Simulation summary

At the PBEsol ΔSCF on r2SCAN+rVV10 geometries level, a surface Cu atom (bonded to 9 Cu, and to O of the adsorbate; 0.1 Å above the adsorbate-free surface's top heavy atom; one of 4 alike) beside intact adsorbed O3 on Cu(111) (clean surface) (surface concentration Γ = 1.14 nm⁻²) (remark: at best metastable, as a reacted form is lower) shows a Cu 2p3/2 binding energy (referenced to the Fermi level, calibrated to one measured line) of 932.41 eV and a Cu 2p3/2 binding energy shift relative to the substrate peak of -0.41 eV.